Simulation summary

- low-density amorphous InGaZnO$_4$ (5.53 g/cm³), O atom (bonded to 1 In, 1 Ga and 1 Zn; 3.14 Å from the defect) at an O vacancy holding one H (charge -1; as H on metal; the missing O was bonded to 2 In, 1 Ga and 1 Zn; nearest metals Zn at 1.9 Å, Ga at 2.0 Å, In at 2.6 Å, In at 2.8 Å and Ga at 3.2 Å): LAK on r2SCAN geometries (remark: such values missed their lab check; a learned potential made the glass; metals trap two of the electrons, and in HSE06 such forms are almost never as stable as charge +1) ¹⁷O quadrupole coupling C_Q (eQV_zz/h) 5.22 MHz